Within binary-encounter-Bethe (BEB) theory on G0W0 levels//ωB97X-D3(BJ), gaseous Zn(Me-amd)2 (name: bis(N,N'-dimethylacetamidinato)zinc) (remark: this method missed its lab check) is found to have a peak electron-impact total ionization cross section (TICS) of 34.5 Å².

Within binary-encounter-Bethe (BEB) theory on G0W0 levels//ωB97X-D3(BJ), gaseous CuHF (name: fluorohydridocopper) (remark: not checked against measurements) is found to have a peak electron-impact total ionization cross section (TICS) of 5.03 Å² and a position of the maximum in the electron ionisation cross-section of 115 eV.

gaseous Mg(OH)(OiPr) (name: hydroxo(isopropoxo)magnesium) was studied in binary-encounter-Bethe (BEB) theory on Hartree-Fock orbitals with an ωB97M-V threshold (remark: this method missed its lab check), where its peak electron-impact total ionization cross section (TICS) equals 14.3 Å².

gaseous AlMe2(iPr) (name: isopropyldimethylaluminium) was studied in binary-encounter-Bethe (BEB) theory on Hartree-Fock orbitals with an ωB97M-V threshold (remark: this method missed its lab check), where its peak electron-impact total ionization cross section (TICS) equals 17.5 Å².

Within binary-encounter-Bethe (BEB) theory on G0W0 levels//ωB97X-D3(BJ), gaseous FeO(OH) (name: hydroxooxoiron) (remark: not checked against measurements; a ground state's spin is unsure) is found to have a peak electron-impact total ionization cross section (TICS) of 7.41 Å² and a position of the maximum in the electron ionisation cross-section of 98 eV.

gaseous SnH3(SMe) (name: trihydrido(methanethiolato)tin) was studied in binary-encounter-Bethe (BEB) theory on Hartree-Fock orbitals with an ωB97M-V threshold (remark: this method missed its lab check), where its peak electron-impact total ionization cross section (TICS) equals 11.9 Å².

gaseous PdH(acac) (name: (acetylacetonato)hydridopalladium) was studied in binary-encounter-Bethe (BEB) theory on G0W0 levels//ωB97X-D3(BJ) (remark: not checked against measurements), where its peak electron-impact total ionization cross section (TICS) equals 22.9 Å² and its position of the maximum in the electron ionisation cross-section equals 80 eV.

Within binary-encounter-Bethe (BEB) theory on Hartree-Fock orbitals with an ωB97M-V threshold, gaseous AlMe2(OEt) (name: ethoxodimethylaluminium) (remark: this method missed its lab check) is found to have a peak electron-impact total ionization cross section (TICS) of 15.6 Å².

gaseous MeCHO (name: acetaldehyde) was studied in binary-encounter-Bethe (BEB) theory on G0W0 levels//ωB97X-D3(BJ) (remark: this method missed its lab check), where its peak electron-impact total ionization cross section (TICS) equals 6.66 Å².

gaseous Ga(SiH3) (name: (silyl)gallium) was studied in binary-encounter-Bethe (BEB) theory on G0W0 levels//ωB97X-D3(BJ) (remark: this method missed its lab check), where its peak electron-impact total ionization cross section (TICS) equals 9.21 Å².

Within binary-encounter-Bethe (BEB) theory on Hartree-Fock orbitals with an ωB97M-V threshold, gaseous AsOF3 (name: trifluorooxoarsenic) (remark: this method missed its lab check) is found to have a peak electron-impact total ionization cross section (TICS) of 6.54 Å².

gaseous YCl2(OiPr) (name: dichloro(isopropoxo)yttrium) was studied in binary-encounter-Bethe (BEB) theory on G0W0 levels//ωB97X-D3(BJ) (remark: not checked against measurements), where its peak electron-impact total ionization cross section (TICS) equals 21.7 Å² and its position of the maximum in the electron ionisation cross-section equals 72 eV.

Within binary-encounter-Bethe (BEB) theory on G0W0 levels//ωB97X-D3(BJ), gaseous AlMe(nPr) (name: methyl(propyl)aluminium) (remark: this method missed its lab check) is found to have a peak electron-impact total ionization cross section (TICS) of 16.2 Å².

gaseous AlH(AsH3) (name: (arsine)hydridoaluminium) was studied in binary-encounter-Bethe (BEB) theory on Hartree-Fock orbitals with an ωB97M-V threshold (remark: this method missed its lab check), where its peak electron-impact total ionization cross section (TICS) equals 10.2 Å².

Within binary-encounter-Bethe (BEB) theory on G0W0 levels//ωB97X-D3(BJ), gaseous LaI2 (name: lanthanum diiodide) (remark: not checked against measurements) is found to have a peak electron-impact total ionization cross section (TICS) of 19.0 Å² and a position of the maximum in the electron ionisation cross-section of 50 eV.

Within binary-encounter-Bethe (BEB) theory on G0W0 levels//ωB97X-D3(BJ), gaseous Mg(NHMe)2 (name: bis(methylamido)magnesium) (remark: this method missed its lab check) is found to have a peak electron-impact total ionization cross section (TICS) of 15.1 Å².

gaseous C6HF5 (name: pentafluorobenzene) was studied in binary-encounter-Bethe (BEB) theory on G0W0 levels//ωB97X-D3(BJ) (remark: this method missed its lab check), where its peak electron-impact total ionization cross section (TICS) equals 15.7 Å².

Within binary-encounter-Bethe (BEB) theory on Hartree-Fock orbitals with an ωB97M-V threshold, gaseous AlMeEt (name: ethyl(methyl)aluminium) (remark: this method missed its lab check) is found to have a peak electron-impact total ionization cross section (TICS) of 12.4 Å².

gaseous As(OH)(OiPr)2 (name: hydroxydiisopropoxyarsine) was studied in binary-encounter-Bethe (BEB) theory on G0W0 levels//ωB97X-D3(BJ) (remark: this method missed its lab check), where its peak electron-impact total ionization cross section (TICS) equals 26.2 Å².

Within binary-encounter-Bethe (BEB) theory on Hartree-Fock orbitals with an ωB97M-V threshold, gaseous GeMe3(acac) (name: (acetylacetonato)trimethylgermane) (remark: this method missed its lab check) is found to have a peak electron-impact total ionization cross section (TICS) of 25.7 Å².

gaseous GaH2Me (name: dihydrido(methyl)gallium) was studied in binary-encounter-Bethe (BEB) theory on G0W0 levels//ωB97X-D3(BJ) (remark: this method missed its lab check), where its peak electron-impact total ionization cross section (TICS) equals 7.34 Å².

Within binary-encounter-Bethe (BEB) theory on G0W0 levels//ωB97X-D3(BJ), gaseous Ir(CO)(CNMe) (name: carbonyl(methyl isocyanide)iridium) (remark: not checked against measurements) is found to have a peak electron-impact total ionization cross section (TICS) of 18.3 Å² and a position of the maximum in the electron ionisation cross-section of 72 eV.

gaseous SiCl(OEt) (name: chloro(ethoxo)silicon) was studied in binary-encounter-Bethe (BEB) theory on G0W0 levels//ωB97X-D3(BJ) (remark: this method missed its lab check), where its peak electron-impact total ionization cross section (TICS) equals 14.0 Å².

gaseous [ZnF2]2 (name: zinc difluoride dimer) was studied in binary-encounter-Bethe (BEB) theory on G0W0 levels//ωB97X-D3(BJ) (remark: this method missed its lab check), where its peak electron-impact total ionization cross section (TICS) equals 10.2 Å².

Within binary-encounter-Bethe (BEB) theory on Hartree-Fock orbitals with an ωB97M-V threshold, gaseous SiMe2(iPr) (name: isopropyldimethylsilicon) (remark: this method missed its lab check) is found to have a peak electron-impact total ionization cross section (TICS) of 17.6 Å².

gaseous AlCl(NH2) (name: amidochloroaluminium) was studied in binary-encounter-Bethe (BEB) theory on Hartree-Fock orbitals with an ωB97M-V threshold (remark: this method missed its lab check), where its peak electron-impact total ionization cross section (TICS) equals 8.79 Å².

Within binary-encounter-Bethe (BEB) theory on G0W0 levels//ωB97X-D3(BJ), gaseous TeMe (name: methyltellurium) (remark: this method missed its lab check) is found to have a peak electron-impact total ionization cross section (TICS) of 9.20 Å².

Within binary-encounter-Bethe (BEB) theory on G0W0 levels//ωB97X-D3(BJ), gaseous MoCl3(OiPr) (name: trichloro(isopropoxo)molybdenum) (remark: not checked against measurements) is found to have a peak electron-impact total ionization cross section (TICS) of 25.3 Å² and a position of the maximum in the electron ionisation cross-section of 73 eV.

gaseous HfEtCl2 (name: dichloro(ethyl)hafnium) was studied in binary-encounter-Bethe (BEB) theory on G0W0 levels//ωB97X-D3(BJ) (remark: not checked against measurements), where its peak electron-impact total ionization cross section (TICS) equals 17.9 Å² and its position of the maximum in the electron ionisation cross-section equals 67 eV.

gaseous HfH(iPr)3 (name: hydridotriisopropylhafnium) was studied in binary-encounter-Bethe (BEB) theory on G0W0 levels//ωB97X-D3(BJ) (remark: not checked against measurements), where its peak electron-impact total ionization cross section (TICS) equals 33.7 Å² and its position of the maximum in the electron ionisation cross-section equals 69 eV.

gaseous Ta(NEtMe)3 (name: tris(ethylmethylamido)tantalum) was studied in binary-encounter-Bethe (BEB) theory on G0W0 levels//ωB97X-D3(BJ) (remark: not checked against measurements), where its peak electron-impact total ionization cross section (TICS) equals 43.0 Å² and its position of the maximum in the electron ionisation cross-section equals 68 eV.

gaseous SnMe2(OH) (name: hydroxodimethyltin) was studied in binary-encounter-Bethe (BEB) theory on Hartree-Fock orbitals with an ωB97M-V threshold (remark: this method missed its lab check), where its peak electron-impact total ionization cross section (TICS) equals 11.6 Å².